Calculated properties

| compound | system | method | remark | result |
|---|---|---|---|---|
| aqueous Si–Ge hydrolysis (cluster: Si(GeH3)2(OH)-GeH3, model for: SiGe, reagent: H2O, assisting species: NH3) | associative alternative to the lowest reaction path identified, at 1 M etchant with 3 more explicit waters | LC-ωPBE-D3(BJ)/SMD//B3LYP-D4 | this method missed its lab check; ωB97M-V's barriers for Ge and SiGe are far above those from measured etch rates | Gibbs energy barrier at 25 °C (largest rise from the reactants or any minimum reached first) 59.8 kJ/mol |
| OH⁻ attack on the Si-Si bond of SiF3-SiH2BH3⁻ in water (cluster model of B-doped silicon) | 3 additional explicit water molecules, 1 M etchant, associative mechanism | DLPNO-CCSD(T)/CBS//B3LYP-D4 plus ωB97M-V/SMD solvation | this method missed its lab check; continuum solvation is poor at so high a charge | Gibbs energy barrier at 25 °C (largest rise from the reactants or any minimum reached first) 122.6 kJ/mol; log10 of the Eyring rate per bond in s⁻¹ (25 °C, 1 mol/L of etchant) -8.7 |
| aqueous In–O bond breaking by the HF2⁻ ion in a silicate of indium modeled as the cluster [In(OH)3-OSi(OH)3]⁻ | 1 M etchant, 3 more waters treated explicitly, bond from the metal to the incoming group forms first | LC-ωPBE-D3(BJ)/SMD//B3LYP-D4 | this method missed its lab check; continuum solvation is poor at so high a charge; the metal has fewer neighbors than in many solids, so may react far more easily than its film; the metal may hold too few waters; ωB97M-V's barriers on metals are below measured ones; forms with a further bridge, which can be much lower, were left out | Gibbs energy barrier at 25 °C (largest rise from the reactants or any minimum reached first) 18.9 kJ/mol; log10 of the Eyring rate per bond in s⁻¹ (25 °C, 1 mol/L of etchant) 9.5 |
| H2PO4⁻-mediated Si–N bond breaking in the Si(NHSiH3)F2-NHSiH3 cluster model of silicon nitride in water | 3 additional explicit water molecules, 1 M etchant, associative mechanism | ωB97M-V/SMD//B3LYP-D4 | this method missed its lab check; ωB97M-V's Si-N barriers are far below those from measured etch rates | Gibbs energy barrier at 25 °C (largest rise from the reactants or any minimum reached first) 38.1 kJ/mol; log10 of the Eyring rate per bond in s⁻¹ (25 °C, 1 mol/L of etchant) 6.1; log10 of the second-order Eyring rate constant per bond in L mol⁻¹ s⁻¹ (25 °C, dilute limit) 6.1 |
| the aqueous cleavage of the Si-O bond of SiF-O at a corner of the cube Si8O12, whose other corners bear H (a cluster model of SiO2) by acid hydrolysis with H3O⁺ | 3 further explicit waters, etchant at 1 mol/L, associative path | PBE0-D3(BJ)/SMD//B3LYP-D4 | this method missed its lab check; probably too high, as the hydronium must stay beside the bond | Gibbs energy barrier at 25 °C (largest rise from the reactants or any minimum reached first) 106.6 kJ/mol; log10 of the Eyring rate per bond in s⁻¹ (25 °C, 1 mol/L of etchant) -5.9 |
| aqueous cleavage of the B-O bond of [BF3-OH]⁻ by HF with H3O⁺ | direct reaction with 1 M pre-associated etchant without forming an adduct, 3 extra explicit solvent waters | ωB97M-V/C-PCM//B3LYP-D4 | this method missed its lab check | Gibbs energy barrier at 25 °C (largest rise from the reactants or any minimum reached first) 76.6 kJ/mol; log10 of the Eyring rate per bond in s⁻¹ (25 °C, 1 mol/L of preassociated etchant) -0.6 |
| Si–N bond cleavage in the silicon nitride cluster model Si(NH2)2(OH)-NH2 by F⁻ with NH4⁺ in aqueous solution | extra explicit H2O: 3, etchant: 1 mol/L, preassociated, mechanism: associative | ωB97M-V/C-PCM//B3LYP-D4 | this method missed its lab check; ωB97M-V's Si-N barriers are far below those from measured etch rates | Gibbs energy barrier at 25 °C (largest rise from the reactants or any minimum reached first) 39.9 kJ/mol; log10 of the Eyring rate per bond in s⁻¹ (25 °C, 1 mol/L of preassociated etchant) 5.8 |
| solution-phase (aqueous) cleavage of Si-O in Si(OH)3-OH by the OH⁻ ion | 6 additional explicit water molecules, 1 M etchant, associative mechanism | ωB97M-V/C-PCM//B3LYP-D4 | this method missed its lab check | Gibbs energy barrier at 25 °C (largest rise from the reactants or any minimum reached first) 53.9 kJ/mol; log10 of the Eyring rate per bond in s⁻¹ (25 °C, 1 mol/L of etchant) 3.4 |